amorphous HfO2 with 6.7 OH per nm², reaction O-H* + Hf(NEtMe)4 → O-Hf(NEtMe)3* + HNEtMe (Hf(NEtMe)4 = tetrakis(ethylmethylamido)hafnium) at a full inhibitor layer of butanethiol (bound by BuSH + OH* → C4H9S* + H2O; 3.3 per nm²), 1.19 nm² cell; HSE06-D3(BJ)//r2SCAN+rVV10 (remark: not checked against measurements; a surface atom is drawn up, over an unknown barrier; one patch of a glass that a learned potential made; the separated products may be too high); ΔE, separated reactants → separated products: -0.45 eV
amorphous SiO2 with 4.1 OH/nm², reaction O-[C3H9Si]* + MoO2Br2 → O-MoO2Br* + [C3H9Si]Br at a full inhibitor layer of (dimethylamino)trimethylsilane (bound by SiMe3(NMe2) + H* → SiC3H9* + C2H7N; 2.8 per nm²), less one molecule per cell,, 1.45 nm² of surface per supercell; r2SCAN+rVV10 (remark: one patch of a glass that a learned potential made; the slab has a lower form); Bader atomic charge of the O atom taking part in the reaction, at the transition state: -1.51 e; Bader atomic charge of the Si atom taking part in the reaction, at the transition state: 2.83 e; Bader atomic charge of the Mo atom taking part in the reaction, at the transition state: 2.51 e; Bader atomic charge of the Br atom taking part in the reaction, at the transition state: -0.56 e